DFT results

compound	space group	functional	remark	highest zone-center phonon frequency [cm⁻¹]
Nb4SiC2Sb	P-6m2	DFT-PBEsol	without LO-TO splitting	616